DFT results

Within optB88-vdW, XeF2 on clean C54-TiSi2(001) (coverage 0.64 per nm², reacted: split into Xe (on Ti) and 2 × F (on Ti), 2 Xe-F bonds opened) (remark: the thin slab distorts; the surface is metastable, as it has a lower form) is found to have a shortest bond from adsorbate F to surface Ti of 1.81 Å. Within scalar-relativistic r2SCAN, a neutral He atom interacting with a neutral Co atom in vacuum (stationary Co atom bombarded by He at the stated lab energy, classical treatment, repulsive wall only, lowest state found) (remark: not checked against measurements) is found to have a nuclear contribution to the stopping cross section at 107 eV of 14.3 eV Å², a nuclear contribution to the stopping cross section at 320 eV of 21.0 eV Å², a nuclear contribution to the stopping cross section at 1068 eV of 28.2 eV Å² and a nuclear contribution to the stopping cross section at 3204 eV of 29.6 eV Å². Within DFT-r2SCAN, an O atom (neighbours Ga at 1.80 Å (which has 4 O), Ga at 1.81 Å (5 O), Ga at 1.93 Å (5 O); H at 2.21 Å; 2.21 Å from the defect) at interstitial H (charge 0; as H on metal; nearest metals Ga at 1.8 Å, Ga at 2.2 Å, Ga at 2.6 Å, Ga at 2.8 Å and Ga at 3.4 Å) in Ga2O3 in the amorphous state (remark: a learned potential made the glass; this form is never the stable one in HSE06) is found to have an atomic s spin population ρ_s in the PAW sphere of 0.004 electrons and a p-orbital spin population in the atom's PAW sphere of 0.042 electrons. Within HSE06 + Boltzmann transport with a constant relaxation time, hexagonal LuNi4B [No. 191] (geometry optimized at the r²SCAN level) (remark: the same calculation in r2SCAN missed its lab check on Hall coefficients for a constant mean free path; a component's sign depends on the scattering that is assumed; so anisotropic that a polycrystal's value can lie far from the mean) is found to have an ordinary low-field Hall coefficient R_H for B ∥ a at 295 K (negative for electrons) of 2.33 ×10⁻¹⁰ m³/C, a weak-field ordinary Hall constant at 295 K for a c-axis field (positive if hole-like) of 3.48 ×10⁻¹⁰ m³/C and a directionally averaged low-field Hall coefficient R_0 at T = 295 K of 2.71 ×10⁻¹⁰ m³/C. The etch step *RuO2 + *Cl → RuO2Cl(g) (the Ru is an adatom, and takes Cl from the terrace) on Ru(0001) with 1.0×10¹⁴ cm⁻² Cl adsorbed on the terrace (lateral cell area of 1.01 nm²) was studied in r2SCAN+rVV10 (remark: not checked against measurements; a structure isn't fully relaxed), where its reaction energy excluding product desorption equals 0.95 eV. Within r2SCAN + transition-state theory, H interstitial in amorphous In-Ga-Zn-O (In:Ga:Zn = 10:1:1) (177-atom cell, configuration 3) (remark: a learned potential made the glass; the activation energy is too high, to judge by measurements) is found to have an Arrhenius activation energy of the defect diffusivity (q = +1, 100–400 °C) of 1.20 eV and a log₁₀(D₀ / cm² s⁻¹) for charge state +1, 100–400 °C of -1.3. Ga on Si's site in alpha-quartz SiO2 [P3221] (charge 0, spin 1/2, about C1 symmetry, nucleus: O with 2 Si at 1.59 to 1.63 Å, 2.54 Å from the atom with the most spin) was studied in DFT-HSE06 (remark: HSE06, which gave the structure, may spread the hole too far), where its p-orbital spin population in the atom's PAW sphere equals 0.069 electrons. Within DFT-HSE06, interstitial B in wurtzite BeO [P63mc] (with the pure elements as reservoirs) (remark: a lower state may be missing; not checked against measurements) is found to have a defect formation energy E^f for a mid-gap Fermi level of 8.25 eV, a q minimizing the formation energy E_f(q) at E_F = E_g/2 above the VBM of 1 e, a defect formation energy of the +1 charge state for E_F at the valence band edge of 3.46 eV, a defect formation energy of the 0 charge state for E_F at the valence band edge of 8.84 eV, a defect formation energy of the -1 charge state for E_F at the valence band edge of 15.48 eV and a defect formation energy of the -3 charge state for E_F at the valence band edge of 30.25 eV. Cs adatom on free-standing monolayer 2H-WS2 was studied in r2SCAN+rVV10 (remark: a further charge may be stable), where its stable defect charge q (E_F = midgap) equals 1 e. Within r2SCAN+rVV10, polar orthorhombic (Pca21) Hf0.5Zr0.5O2 with Ce on 12.5% of the cation sites ((001) film at 0% biaxial strain, one quasi-random Hf14Zr14Ce4O64 cell, single domain, axis 1 the long one and 3 along the polarization as counted from fluorite) (remark: not checked against measurements) is found to have a stiffness coefficient C44 of 86 GPa, a stiffness coefficient C55 of 83 GPa and a stiffness coefficient C66 of 117 GPa. an adlayer of CH3O on Si-terminated CoSi2(111) (1.12 nm² cell) was studied in rev-vdW-DF2 (remark: the surface itself rearranges; may be far too high, as forms that rebuild the surface were set aside), where its φ (coverage 11.7 nm⁻²) equals 2.77 eV, its q_Bader per adsorbate (average, 11.7 nm⁻²) equals -0.80 e, its φ (coverage 12.6 nm⁻²) equals 2.73 eV and its q_Bader per adsorbate (average, 12.6 nm⁻²) equals -0.79 e. Randomly placed Al atoms on Ru sites in Ru2Al3 [I4/mmm] (6.0 per 100 lattice sites, or 15% of the Ru sites, atoms at rest, averaged over directions) was studied in LDA + Kubo-Greenwood on PBEsol geometries (remark: not checked against measurements), where its ρ_0 equals 192 uOhm cm and its residual electrical resistivity normalized by defect concentration equals 32 μΩ cm per % of sites. Within DFT-PBEsol, an isolated Mo adatom on Cu(100) whose top layer contains Ge at a fraction of 1/4 (remark: not checked against measurements; the adatom is metastable, as it's lower once it enters or rearranges the surface; the added element's arrangement is assumed) is found to have a surface migration energy by the hopping mechanism, easiest direction of 0.630 eV and a barrier for replacement of a surface-layer atom by the adatom (exchange process) of 0.274 eV. Within DFT-HSE06, near-interfacial V_O in an amorphous HfO2/InGaZn4O7 bilayer, both layers amorphous (d = 3.1 Å from interface 2 into a-HfO2, first shell 3 Hf / 1 Zn) (remark: one site in one model) is found to have an integrated spin density in charge state +2 of 0.00 Bohr magnetons and a shortest interatomic distance across the vacant site, Zn-Hf, for charge state q = +2 of 3.24 Å. Within r2SCAN+rVV10, initially clean cubic TaN(100) after adsorption of 2.6 Cl atoms per nm² (lateral cell area of 0.77 nm²) (remark: the starting surface has a lower form) is found to have a mean net atomic charge (Bader) of added Cl with 1 Ta neighbors of -0.66 e and a mean Cl-Ta bond length for added chlorine bonded to 1 Ta of 2.392 Å. P-3m1 Pt2Al3(01-12) roughened by a half-monolayer strip of its own atoms between two straight steps (step edges separated by terraces of approximately 17.9 Å, cell area in the surface plane 151 Å²) was studied in r2SCAN + Boltzmann transport (remark: this method missed its lab check on pure metals), where its fraction of drift momentum lost in surface scattering, 1 - p (0 if specular) equals 0.572, its resistivity increase due to surface scattering times film thickness, per surface, for thick films, averaged over the direction of current flow equals 16.52 μΩ cm nm, its Δρ·d per surface (thick-film limit, current along [2-1-10], parallel to the steps) equals 3.02 μΩ cm nm and its surface-scattering resistivity × thickness per surface of a thick film, for transport across the steps along [01-1-1] equals 29.95 μΩ cm nm.